Simulation summary

PBE0-D3(BJ) on r²SCAN+rVV10 geometries gives the reaction La-O + CH3OH → La-OCH3 + H-O of one molecule with one La-O bond in amorphous La2O3 (at one 2.37 Å bond picked for a low transition state, with the attacked La bonded to 5 O, and the leaving O to 4 La at angles of 103°, 112° and 139° to the bond) (remark: a learned potential made the glass; the molecule falls apart with no barrier; the attacked bond doesn't fully break) a calculated zone-centre energy gap of the cell at the product geometry of 5.57 eV. PBE0-D3(BJ) on r²SCAN+rVV10 geometries predicts that the reaction La-O + HCl → La-Cl + H-O of one molecule with one La-O bond in non-crystalline LaAlO3 (d(La–O) = 2.6 Å, bond selected for a low-lying product, attacked La 7-fold coordinated by O, leaving O 4-fold coordinated by La, angles 97°, 113°, 126° to the bond) (remark: a learned potential made the glass) has a calculated Γ-point band gap of the cell before the molecule is introduced of 6.00 eV. r²SCAN+rVV10 predicts that the reaction Zn-O + H2 → Zn-H + H-O of one molecule with one Zn-O bond in amorphous InGaZnO4 (at one 1.97 Å bond picked for a low transition state, with the attacked Zn bonded to 4 O, and the leaving O to 2 Zn and 2 In at angles of 84°, 113° and 166° to the bond) (remark: a learned potential made the glass) has a calculated Γ-point band gap of the cell before the molecule is introduced of 1.43 eV and a calculated cell bandgap at the Γ point with the molecule adjacent, prior to reaction of 1.49 eV. PBE0-D3(BJ) on r²SCAN+rVV10 geometries predicts that the reaction Sn-O + H2O → Sn-OH + H-O of one molecule with one Sn-O bond in amorphous SnO2 (at one 2.05 Å bond picked for a low transition state, with the attacked Sn bonded to 5 O, and the leaving O to 3 Sn at angles of 106° and 126° to the bond) (remark: a learned potential made the glass; the attacked bond doesn't fully break) has a calculated Γ-point band gap of the cell at the transition state of 3.18 eV and a calculated zone-centre energy gap of the cell at the product geometry of 3.09 eV. r²SCAN+rVV10 predicts that the reaction Si-O + H2 → Si-H + H-O of one molecule with one Si-O bond in amorphous SiOₓ with x = 1.5 (modelled as Si44O66) (at one 1.6 Å bond picked as typical, with the attacked Si bonded to 4 O, and the leaving O to 2 Si at an angle of 156° to the bond) (remark: the glass is a bond-switching model; the attacked bond doesn't fully break) has a calculated zone-centre energy gap of the cell at the product geometry of 2.97 eV. r²SCAN+rVV10 gives the reaction Ge-Se + H2O → Ge-OH + H-Se of one molecule with one Ge-Se bond in non-crystalline GeSe2 (one site chosen for a low-lying TS, d(Ge–Se) = 2.34 Å, ∠Ge–Se–Ge = 103°, 4 Se on the attacked Ge, 2 Ge on the leaving Se) (remark: a learned potential made the glass; the highest of 2 saddles) a calculated Γ-point band gap of the cell at the transition state of 1.23 eV.